Calculated properties

According to HSE06, the strontium indium iodide SrIn₂I₄ in C2/m has a calculated bandgap of 2.78 eV.

According to r²SCAN+U, CoF3 in C2 has a C46 of -7.7 GPa.

According to r2SCAN, the platinum zinc silicide PtZnSi in Pnma has an average Bader volume per Pt atom of 22.6 Å^3, an average Bader volume per Zn atom of 12.6 Å^3 and an average Bader volume per Si atom of 12.1 Å^3.

According to r²SCAN+rVV10, the calcium zirconium selenide CaZr₄Se₈ in R3̄m has a bare intraband plasma frequency ħω_p of 2.97 eV, a smallest principal value of unscreened ħω_p of 1.33 eV, a lowest plasmon energy of 1.18 eV, a photon-energy span of the clear window above the plasmon of 0.45 eV, a solar absorptivity of the opaque material of 67 % and a VLT (10 nm film) of 43 %.